First-principles data

| formula | case | method | remark | result |
|---|---|---|---|---|
| layered hexagonal (held flat) GaN with Sc on 50% of the cation sites | clamped to the wurtzite phase's (0001) plane at -2% biaxial strain, one quasi-random Ga24Sc24N48 cell | r2SCAN+rVV10 | not checked against measurements | unit-cell dimension a 3.315 Å; c-axis lattice parameter 4.822 Å |
| wurtzite Al0.75Sc0.25N with Be on 4.17% of the cation sites and O on 4.17% of the anion sites | stress-free, one quasi-random Al34Sc12Be2N46O2 cell | LDA | not checked against measurements | unit-cell dimension a 3.203 Å; c-axis lattice parameter 4.909 Å |
| wurtzite GaN with Ca on 8.33% of the cation sites and Ti on 8.33% of the cation sites | (0001) film at +2% biaxial strain, one quasi-random Ga40Ca4Ti4N48 cell | GGA-PBEsol | not checked against measurements | unit-cell dimension a 3.307 Å; c-axis lattice parameter 5.136 Å |
| B3-type AlN:Ge with cation-site occupancies of 18.8% Ge and 6.25% compensating vacancies | stress-free, one quasi-random Al36Ge9N48 cell | LDA | not checked against measurements | unit-cell dimension a 4.358 Å |
| polar orthorhombic Hf0.5Zr0.5O2 (S.G. 29, Pca21), 1.56% O site vacancies, uncompensated | (111) film at +2% biaxial strain, one quasi-random Hf16Zr16O63 cell | r²SCAN | not checked against measurements | unit-cell dimension a 5.314 Å; unit-cell parameter b 5.094 Å; c-axis lattice parameter 5.104 Å |
| wurtzite AlN with B on 16.7% of the cation sites and Y on 16.7% of the cation sites | stress-free, one quasi-random Al32B8Y8N48 cell | r²SCAN | not checked against measurements | unit-cell dimension a 3.225 Å; c-axis lattice parameter 4.875 Å |
| (Mg, Nb) co-doped layered hexagonal GaN with 8.33% Mg and 4.17% Nb on the cation sites, layers held flat | stress-free, one quasi-random Ga42Mg4Nb2N48 cell | LDA | not checked against measurements | unit-cell dimension a 3.311 Å; c-axis lattice parameter 4.630 Å |
| layered hexagonal AlN alloyed with La (8.33% of the cation sublattice), flat layers imposed | clamped to the wurtzite phase's (0001) plane at -3% biaxial strain, one quasi-random Al44La4N48 cell | GGA-PBEsol | not checked against measurements | unit-cell dimension a 3.091 Å; c-axis lattice parameter 5.423 Å |
| layered perovskite Sr2TiO4 (Ruddlesden-Popper type) with Pb occupying 4 of the Sr sites in every 4 formula units | lowest arrangement found, stress-free, space group P21/m, the ideal Ruddlesden-Popper cell's axes a ≤ b | r2SCAN+rVV10 | not checked against measurements | length of lattice vector a 3.892 Å; b lattice parameter 4.001 Å; c-axis lattice constant 12.550 Å; unit-cell volume per formula unit (V/Z) 97.33 Å^3; avg. ∠M–X–M (X = anion linking MX₆ octahedra) 173.1 °; maximum deviation of the cell angles from 90° 5.1 ° |
| perovskite-type SrHfO3 | (110) film at 0% biaxial strain, space group P-1, pseudocubic axes a ≤ b | LDA | not checked against measurements | length of lattice vector a 4.030 Å; b lattice parameter 4.042 Å; c-axis lattice constant 4.037 Å; unit-cell volume per formula unit (V/Z) 65.75 Å^3; avg. ∠M–X–M (X = anion linking MX₆ octahedra) 155.6 °; maximum deviation of the cell angles from 90° 0.2 ° |
| Hf-doped SrTiO3 perovskite (1 Hf replacing Ti per 4 f.u.) | (001) film at -2% biaxial strain, space group P4, pseudocubic axes a ≤ b | GGA-PBEsol | not checked against measurements; for one orientation of the dopants | length of lattice vector a 3.863 Å; b lattice parameter 3.863 Å; c-axis lattice constant 4.032 Å; unit-cell volume per formula unit (V/Z) 60.17 Å^3; avg. ∠M–X–M (X = anion linking MX₆ octahedra) 167.4 ° |
| rock salt Al0.67Sc0.33N with compensating vacancies on 2.08% of the cation sites and compensating vacancies on 2.08% of the N sites | stress-free, one quasi-random Al31Sc16N47 cell | GGA-PBEsol | - | unit-cell dimension a 4.222 Å |